| crystal | symmetry | method | remark | excess enthalpy over a mechanical mixture of R3m TiCl2 and R3m TiBr2 [meV/atom] |
|---|---|---|---|---|
| Ti3Br2Cl4 | P1 | DFT-LDA | doubtful: it includes the strain energy of another functional's geometry | 2.873 |